DFT results

- SrMoF6 in No. 148: r²SCAN+U theoretical density 3.57 g/cm³
- Hf2ZrAu4Sn4 in No. 121: r²SCAN shifted to the HSE06 gap refractive index in the long-wavelength limit 4.31, electronic contribution to the dielectric constant 18.6, n(589 nm) 5.51, birefringence in the long-wavelength limit 0.053, Δn at 589 nm 0.382, absorption threshold for vertical transitions at α = 1 μm⁻¹ 1.28 eV
- VMnSb in No. 216: DFT-r2SCAN number of 5p electrons per antimony atom in filled states 4.0, E_F-referenced center of mass of the occupied Sb 5p partial DOS -3.66 eV
- HfZrNi2Ge4 in No. 99: DFT-r2SCAN theoretical density 8.81 g/cm³
- Hf4IrPd3 in No. 6: DFT-r2SCAN intraband plasma frequency 2.97 eV, rms electron group velocity at E_F 3.01 ×10⁵ m/s, bulk resistivity × electron mean free path 18.2 ×10⁻¹⁶ Ω m², minimum plasma energy ħω_p 2.93 eV, largest intraband plasma frequency 3.06 eV, ρλ along the most favorable axis 17.1 ×10⁻¹⁶ Ω m²
- Ag2NiNpO6 in No. 148: r²SCAN+U formation energy from the elements -1.36 eV atom⁻¹
- CdZnO2 in R3m: DFT-r2SCAN formation energy from the elements -1.35 eV atom⁻¹
- CePd2Ga in No. 62: DFT-r2SCAN first-neighbor distance r(Pd–Ga) 2.56 angstrom, first-neighbor distance r(Ce–Pd) 3.06 angstrom
- Zr2PtSi in No. 38: DFT-r2SCAN average Bader volume of Zr 14.6 Å³, average Bader volume of Pt 25.6 Å³, average Bader volume of Si 20.6 Å³
- CaCdPb in P-62m: DFT-r2SCAN formation energy from the elements -0.51 eV atom⁻¹
- Sr2ZnGa4Ge3 in No. 115: DFT-r2SCAN average volume per atom 21.4 Å^3/atom
- L21 Ru2CrSi: DFT-r2SCAN magnetic moment per atom 0.00 μB per atom
- Sc4SiN3 in P63/mmc: DFT-r2SCAN ε′(633 nm) -1.4, absorptive part ε_2 of the complex permittivity for 633 nm light 8.4
- SrMgCuSn2 in No. 119, Mössbauer hyperfine parameters of 119Sn: DFT-r2SCAN isomer shift (IS) at the Sn site relative to CaSnO3 or SnO2 1.88 mm/s, quadrupolar splitting for Sn 1.04 mm/s, V_zz at the Sn nucleus -11.2 ×10²¹ V/m², EFG asymmetry parameter η at the Sn site 0.89
- plutonium trioxide in No. 221: DFT-r2SCAN average volume per atom 17.1 Å^3/atom
- SrPuBr4 in No. 166: r²SCAN+rVV10 300 K effective density of valence-band states N_V 3.7e+20 cm⁻³, energy offset ΔE to the next same-spin valence band 0.00 eV
- Rb3LiPa2Te6 in No. 12: r²SCAN+rVV10 shifted to the HSE06 gap refractive index in the long-wavelength limit 2.27, electronic contribution to the dielectric constant 5.16, n(589 nm) 2.41, birefringence in the long-wavelength limit 0.125, Δn at 589 nm 0.169, absorption threshold for vertical transitions at α = 1 μm⁻¹ 2.48 eV
- Rb2MoAs2O9 in No. 2: DFT-r2SCAN formation energy from the elements -1.81 eV atom⁻¹
- Sr2Cu3Si5 in No. 72: DFT-r2SCAN avg. Im ε_inter for λ from 800 to 2500 nm 34
- Cr19S30 in No. 2: DFT-r2SCAN average volume per atom 17.7 Å^3/atom
- Cs4SeS in P4/mmm: r²SCAN+rVV10 shifted to the HSE06 gap absorption threshold for vertical transitions at α = 1 μm⁻¹ 3.40 eV, calculated absorption onset energy minus bandgap 0.61 eV, absorption threshold for vertical transitions at α = 10 μm⁻¹ 3.62 eV, α at 589 nm (direct transitions only) 0.00 per μm, ideal solar cell efficiency for a 0.5 μm thick absorber with direct absorption only 1.6 %
- Ba7Al4Si9 in Fmm2: DFT-r2SCAN barium 5d density of states at the Fermi energy per eV per barium atom 0.48, aluminum 3p density of states at the Fermi energy per eV per aluminum atom 0.18, silicon 3p density of states at the Fermi energy per eV per silicon atom 0.17
- Cs3Ge2Br9 in P3m1: r²SCAN+rVV10 calculated min. direct gap 1.09 eV
- RbAg3Cd(CN)6 in P312: DFT-r2SCAN energy above the convex hull 313 meV per atom, atomization energy per atom 4.78 eV atom⁻¹, theoretical density 3.14 g/cm³